Computed values

1. the third intermediate in the aqueous cleavage of the W-O bond of WO2(OH)-OWO2OH (a cluster model of WO3) by H2O2 (keeping its O-O bond), 3 further explicit waters, etchant at 1 mol/L, a path on which the metal first binds the new group; at this point: with the bond whole and a new group other than water on the metal: B3LYP-D4/C-PCM distance between the central W and the leaving O 1.850 angstrom
2. homogeneous gas-phase protolytic reaction between SiH₂I₂ and PH₃ producing PH₂SiHI₂ and H₂: transition-state theory with Eckart tunneling on ωB97M-V//ωB97X-D3(BJ) (remark: this method missed its lab check on rates) log10 of the high-pressure-limit rate constant (cm³ molecule⁻¹ s⁻¹) at 100 °C -45.0, log10 of the high-pressure-limit rate constant (cm³ molecule⁻¹ s⁻¹) at 200 °C -38.7, log10 of the high-pressure-limit rate constant (cm³ molecule⁻¹ s⁻¹) at 300 °C -34.3, log10 of the high-pressure-limit rate constant (cm³ molecule⁻¹ s⁻¹) at 400 °C -31.2
3. bulk solid phase of LaF₃ (space group P-3c1), etch reaction LaF3(s) + 3 CH3SH(g) → La(SCH3)3(g) + 3 HF(g): ωB97M-V//r2SCAN+rVV10 (remark: only r2SCAN+rVV10 has a lab check's verdict) net reaction energy per atom removed 7.53 eV
4. V-doped SiGe (F-43m, 3.7×10²⁰ cm⁻³, 1.56% of Si sites substituted), ordered alloy, periodic array of neutral dopants, at the undoped r2SCAN lattice, no spin-orbit coupling: TASK on r2SCAN geometries (remark: not checked against measurements) Fermi level depth below the valence band maximum (undoped host, rigid-band approximation, same hole concentration) 0.213 eV, rigid-band DOS at EF of the host at the same p-type carrier concentration 2.7e+21 per eV per cm³
5. Ge, I on a lattice site, charge +1, no free-carrier scattering, 1e20 defects/cm³: PBEsol (partly with r2SCAN force constants) + T-matrix and Boltzmann transport (remark: the same calculation in r2SCAN missed its lab check on dopants that give free carriers; rough, as its electronic state depends on the k-points; the host's gap nearly or wholly closes in this functional; the force constants are rough) average phonon-defect scattering rate at 0.5 THz due to the mass difference only 0.0082 ns⁻¹, average phonon-defect scattering rate at 1 THz due to the mass difference only 0.18 ns⁻¹, average phonon-defect scattering rate at 1.5 THz due to the mass difference only 2.5 ns⁻¹, average phonon-defect scattering rate at 2 THz due to the mass difference only 16 ns⁻¹, average phonon-defect scattering rate at 3 THz due to the mass difference only 9.2 ns⁻¹, average phonon-defect scattering rate at 4 THz due to the mass difference only 3.9 ns⁻¹
6. hydrogen interstitial (H_i) in amorphous Sn-Zn oxide with Sn:Zn = 1:2, 154-atom sample no. 2, Fermi level at the conduction band minimum, against ½H2: DD-PBE0 (remark: a learned potential made the glass; the activation energy is too high, to judge by measurements on In-Ga-Zn oxides) E_f + Em (lowest formation energy, long-range migration barrier), q = +1 0.45 eV
7. low-density amorphous InGaZnO₄ (5.24 g/cm³), O atom (bonded to 1 In, 1 Ga and 1 Zn; 2.62 Å from the defect) at an O vacancy with one H 2.8 Å away (charge -1; as H on metal; the missing O was bonded to 2 Ga and 2 Zn; the metals nearest to the vacant site are Ga at 1.5 Å, Ga at 1.6 Å, Zn at 2.5 Å, Zn at 2.8 Å and Ga at 3.6 Å): DFT-r2SCAN (remark: not checked against measurements; a learned potential made the glass; metals trap two of the electrons, and in HSE06 such forms are almost never as stable as charge +1; without the cell's charged background, about 0.2 eV higher per unit of positive charge; with the core hole its sign may differ) initial-state O 1s binding energy relative to the average for oxygen in the defect-free film -0.01 eV, change in the atom's initial-state O 1s binding energy on introducing the defect -0.08 eV
8. GaP (space group F4̄3m), In_Ga at the P core of the 30° Shockley partial dislocation, Burgers vector 1/6⟨112⟩, line along ⟨110⟩, glide plane (111), core structure: glide set, with its core atoms paired along the line, one defect per 15.4 Å of line: DFT-r2SCAN nearest-neighbour distance of In in the bulk, charge state 0 2.50 angstrom, Löwdin atomic charge on In in the bulk (q = 0) 0.32 e, relaxation volume in the bulk, charge state 0 10.0 Å³
9. Zn₄SeS₃ (space group P4̄3m), substitutional Ge impurity at the Zn site, an ordered alloy: r2SCAN with HSE06 band edges max. stable charge state q 2 e, lowest charge state that is stable 0.00 e
10. OsAl (space group Pm3̄m): PBEsol + non-self-consistent spin-orbit coupling on rescaled r2SCAN geometries (remark: not checked against measurements) bulk ballistic G/A along [001] (T = 300 K) 1.21 ×10¹⁵ S/m²
11. indium zinc oxide (amorphous, 1 In per 1 Zn), O atom (bonded to 4 In; 3.46 Å from the defect) at an O vacancy (charge 0; the missing O was bonded to 2 In and 2 Zn; nearest metals In at 1.7 Å, In at 2.0 Å, Zn at 2.1 Å, Zn at 2.5 Å and In at 3.6 Å): DFT-r2SCAN (remark: such values missed their lab check; a learned potential made the glass) nuclear quadrupole coupling constant C_Q of ¹⁷O -2.24 MHz, asymmetry parameter of the nuclear quadrupole interaction 0.39
12. GaN, substitutional F impurity at the N site adjacent to a substitutional Sc impurity at the Ga site, in its lowest form at each charge: DFT-HSE06 (remark: not checked against measurements) change in defect formation energy at -1.5% volumetric strain under hydrostatic deformation, charge state 0 180 meV, change in defect formation energy at +1.5% volumetric strain under hydrostatic deformation, charge state 0 -183 meV, formation enthalpy change of the defect in charge state 0 with -2% equibiaxial strain in the (001) plane 140 meV, formation enthalpy change of the defect in charge state 0 with uniaxial loading along [100] to -1% strain, preferred orientation 6 meV, formation enthalpy change of the defect in charge state 0 with uniaxial loading along [100] to +1% strain, preferred orientation -58 meV